Simulation summary

clean RuAl(110), surface Ru atom (bonded to 6 Al and 4 Ru, and to S of the adsorbate; 0.1 Å above the adsorbate-free surface's top heavy atom; one of 2 alike) beside adsorbed atomic S, coverage 1.00 per nm² | r2SCAN ΔSCF on r2SCAN+rVV10 geometries (remark: its lab check passed, but had no case like this; its calibration, in a metal, may not carry over) | Ru 3d5/2 binding energy (referenced to the Fermi level, calibrated to one measured line): 278.99 eV
SiHN(C(CH3)(NCH(CH3)2))(CH(CH3)2)* on Cu(111) | rev-vdW-DF2 (remark: this method missed its lab check) | formation energy ΔE_f with respect to gaseous CH4, NH3, SiH4 and H2: 5.61 eV
thermal ALD of NiSi on Ni/Si-terminated NiSi(111) from Ni(CH2CHCH2)2, then SiH3N(CH3)2, doses: 10 Pa for 2 s then 100 Pa for 10 s, with 5 s purges | a mean-field microkinetic model on rev-vdW-DF2 (worse than guessing on published processes) (remark: this model missed its lab check; growth from the precursor alone may be false; the model has no sink for the precursor's carbon, so any that stays limits growth; no growth of NiSi, with solid C favoured; that may be false, as this functional puts deposition too far uphill) | net growth per cycle of nickel at a deposition temperature of 200 °C: 0.042 atoms/nm² | net growth per cycle of silicon at a deposition temperature of 200 °C: 0.042 atoms/nm²
TiN(001)/a-Ta2O5/TiN(001) stack with 5.2 extra O atoms per nm², O atom (bonded to 3 Ta at 1.98 to 2.18 Å; 4.8 Å into the amorphous Ta2O5 from the electrode's outer plane) in a stack | PBEsol ΔSCF on r2SCAN geometries (remark: atoms' shifts narrowly missed their lab check; one small model of the interface; the shift's zero is unsure by a few tenths of an eV) | ΔE_B(O 1s) relative to the a-Ta2O5 average taken 3–5.5 Å from the metal electrode: 0.17 eV | initial-state shift of the oxygen 1s binding energy from its average in the amorphous Ta2O5 at distances of 3 to 5.5 Å from the metal: 0.25 eV | final-state screening component of the O 1s XPS shift relative to the mean line 3–5.5 Å into the amorphous Ta2O5 from the metal: -0.08 eV
polar dissociation of an isolated BH(OH2) molecule to BH⁻ and H2O⁺ by electron impact | B2GP-PLYP-D3(BJ)//ωB97X-D3(BJ) (remark: not checked against measurements; a structure keeps a stray imaginary mode; the neutral has a lower form) | thermochemical threshold at 0 K: 12.63 eV
AuPb3 (I-42m), r2SCAN structure | LAK + Boltzmann transport with a constant relaxation time (remark: the same calculation in r2SCAN missed its lab check on Hall coefficients for a constant mean free path; a component's sign depends on the scattering that is assumed) | ordinary R_H at 295 K (H ∥ a, low-field limit, negative if electron-like): 2.68 ×10⁻¹⁰ m³/C | weak-field ordinary Hall constant at 295 K for a c-axis field (positive if hole-like): 4.31 ×10⁻¹⁰ m³/C | directionally averaged low-field Hall coefficient R_0 at T = 295 K: 3.22 ×10⁻¹⁰ m³/C
RuF3(ads) on Ru(0001) | rev-vdW-DF2 (remark: some starts fell apart, so it may be short-lived) | minimum Ru(ads)-Ru(surf) bond distance: 2.40 Å | d(F_ads–Ru_surf), shortest: 2.09 Å | longest intra-adsorbate Ru-F bond length: 2.09 Å
the gas-phase protolysis Ru(EtCp)(dmpd) + HCl → Ru(dmpd)Cl + EtCpH, EtCpH: 1-ethylcyclopentadiene, dmpd: 2,4-dimethylpentadienyl | transition-state theory with Eckart tunneling on PBE0-D3(BJ)//ωB97X-D3(BJ) (remark: the same calculation in ωB97M-V missed its lab check on rates) | log₁₀ of the second-order rate constant (cm³ molecule⁻¹ s⁻¹) in the infinite-pressure limit at 100 °C: -28.4 | log₁₀ of the second-order rate constant (cm³ molecule⁻¹ s⁻¹) in the infinite-pressure limit at 200 °C: -25.3 | log₁₀ of the second-order rate constant (cm³ molecule⁻¹ s⁻¹) in the infinite-pressure limit at 300 °C: -23.2 | log₁₀ of the second-order rate constant (cm³ molecule⁻¹ s⁻¹) in the infinite-pressure limit at 400 °C: -21.8
atomic I adsorbed on Al-terminated Al3Ta(110) | rev-vdW-DF2 | d(I_ads–Al_surf), shortest: 2.81 Å
clean InP(110), reaction Si2H6(g) → SiH3* + SiH3* (dissociative adsorption; SiH3 goes to the In atom and SiH3 to the P atom) at two top atoms that surface each other across a trough (bare In and bare P), 1.47 nm² cell | rev-vdW-DF2//r2SCAN+rVV10 (remark: not checked against measurements) | E(pre-reaction complex) − E(surface) − E(gas-phase reactant): -0.58 eV | E_rxn of the product vs. separated reactants: -0.58 eV
Co(CO)2(NO)(NH3) → Co(CO)2(NO) + NH3 (gas phase) | ωB97M-V//ωB97X-D3(BJ) (remark: not checked against measurements; spin-contaminated) | BDE(0 K): 0.91 eV
gas-phase reaction MoF6 + SiH(NH2)3 → MoHF5 + SiF(NH2)3, second reactant: a molecular model of a hydride on nitride; surface modeled: silicon nitride | ωB97X-D3(BJ) | ΔS‡(298 K, 1 bar) relative to separated reactants on the singlet surface: -170.2 J/(mol K) | ΔZPVE from the separated reactants to the singlet TS: 6.9 kJ/mol
asymmetric 90° grain boundary (1 0 0)/(0 1 0) in δ-Ni2Si | RPBE (remark: not checked against measurements) | specific grain boundary energy: 0.83 J m-2
polar o-HfO2 with 3.12% of the cations replaced by Ca and 1.56% of the O sites left vacant as compensation, (001) film at -1% biaxial strain, one quasi-random Hf31CaO63 cell, single domain, axis 1 the long one and 3 along the polarization as counted from fluorite | PBEsol (remark: not checked against measurements) | piezoelectric constant e33: -0.95 C/m² | piezoelectric constant e31: -0.95 C/m² | piezoelectric constant e32: -1.36 C/m² | piezoelectric constant e15: -0.09 C/m² | piezoelectric constant e24: 0.69 C/m²
activated complex of the gas-phase reaction in which Si2H6 silylates RhH(CO)4 to yield Rh(SiH3)(CO)4 and SiH4, singlet path | ωB97X-D3(BJ) | d(Rh–H) of the breaking bond: 2.26 Å | Mayer bond order of the breaking Rh–H bond: 0.14 | breaking Si-Si bond distance: 2.56 Å | breaking Si···Si Mayer bond order: 0.49 | Rh···Si separation in the nascent bond: 3.15 Å | Mayer bond order of the forming Rh-Si bond: 0.19
a 5-atom Rh cluster on TiN(111), with a full layer of O in the places of the next N, and H on one O in three, lowest form found, unreacted with the surface | PBEsol (remark: the same calculation in r2SCAN+rVV10 missed its lab check; a larger cell may hold a lower, longer shape; rests on an intact structure that is metastable against reacting with the surface; a cluster reacted with the surface in this method; its magnetic state differs between methods; an idealized termination; the flat form isn't level) | average adatom–adatom binding energy per atom of the cluster, isolated-adatom reference (positive = attractive): 1.45 eV | adatom detachment energy (one atom, final state an isolated adatom): 2.39 eV | energy per metal atom referenced to the bulk phase of the metal: 2.72 eV | cluster binding energy per atom with respect to atoms in vacuum (> 0 if bound): 3.96 eV | fragmentation energy into adsorbed clusters of 3 and 2 atoms: 4.02 eV
isolated slab with 8 metal-atom layers built from bulk P21/c Hf0.5Zr0.5O2 in the (111) orientation, Hf and Zr in alternate planes, bare | r2SCAN+rVV10 (remark: not checked against measurements) | layer-averaged bond length for cation layer 1 (layer 1 outermost, both faces averaged): 2.107 Å | layer-averaged bond length for cation layer 2 (layer 1 outermost, both faces averaged): 2.130 Å | layer-averaged bond length for cation layer 3 (layer 1 outermost, both faces averaged): 2.133 Å | layer-averaged bond length for cation layer 4 (layer 1 outermost, both faces averaged): 2.134 Å
isolated neutral N–Fe atom pair, lowest electronic state found, classical scattering by the repulsive part of the potential, by centre-of-mass energy | scalar-relativistic r2SCAN (remark: not checked against measurements) | MTCS at 100 eV: 1.82 Å² | MTCS at 300 eV: 1.10 Å² | MTCS at 1000 eV: 0.543 Å² | MTCS at 3000 eV: 0.227 Å²
amorphous InGaZnO4 (cooled at 3 K/ps), In atom (bonded to 6 O; 3.56 Å from the defect) at interstitial H (charge -1; as H on metal; nearest metals In at 1.8 Å, Zn at 1.9 Å, Zn at 2.1 Å, Zn at 2.3 Å and In at 3.2 Å) | r2SCAN (remark: such values missed their lab check, which had only other elements; a learned potential made the glass; usually not the lowest form at this charge; includes a lasting rearrangement of the glass; the sign means little, as η is near 1) | ¹¹⁵In quadrupolar coupling constant C_Q: 142 MHz | electric field gradient asymmetry parameter: 0.95
W_Se defect in freestanding single-layer 2H-WSe2 at −2% biaxial strain | HSE06 (remark: the same atoms are lower as another defect; such sites, shapes and spins missed their lab check) | total spin magnetisation (q = +1): 1 μB | total spin magnetisation (q = 0): 2 μB | total spin magnetisation (q = -1): 3 μB
interstitial O in non-crystalline In-Ga oxide of metal ratio In:Ga = 3:1, at a site where it rests at charge 0 as a peroxide ion, with O bonded to In at 2.16 Å, In at 2.25 Å, In at 2.45 Å, and O bonded to Ga at 2.01 Å, In at 2.10 Å, Fermi level at the conduction band minimum, against ½O2 | HSE06 (relaxed in HSE06) (remark: a learned potential made the glass; not checked against measurements, and a related check on crystals missed; one site in one model; a lower form of another sort isn't counted) | formation energy at charge -1: 0.91 eV
amorphous In-Zn oxide (In:Zn = 1:5), In atom (bonded to 5 O; 3.57 Å from the defect) at an O vacancy holding one H (charge -1; as H on metal; the missing O was bonded to 3 In; nearest metals In at 2.1 Å, In at 2.1 Å, In at 2.3 Å, In at 3.5 Å and Zn at 3.5 Å) | r2SCAN (remark: such values missed their lab check, which had only other elements; a learned potential made the glass; it may ionize in a larger cell; metals trap two of the electrons, and in HSE06 such forms are almost never as stable as charge +1) | ¹¹⁵In quadrupolar coupling constant C_Q: -170 MHz | electric field gradient asymmetry parameter: 0.68
diamond-cubic Ge (Fd-3m), Sn on Ge's site next to a vacancy of Ge, at the measured lattice, charge -2, atom: Sn with 6 Ge at 2.84 to 2.85 Å, part of the defect | r2SCAN ΔSCF (remark: such values missed their lab check, which had only other elements; one k-point can split like atoms by about 0.3 eV; less sure, as charge may have moved towards the hole) | Sn 3d core-level shift with respect to Sn_Ge in the 0 charge state: -0.35 eV | final-state relaxation contribution to the Sn 3d BE shift (reference: Sn on the Ge sublattice at charge 0): -0.12 eV
one Ir atom on free-standing monolayer h-BN with a Stone-Wales defect, at its deepest site | r2SCAN+rVV10 (remark: the atom heals the defect) | height above the mid-plane of the sheet: 2.04 Å | q_Bader(Ir): -0.05 e | site-projected moment of Ir (Hirshfeld scheme): 0.98 μB | total magnetic moment: 1 μB | minimum Ir–N separation: 2.03 Å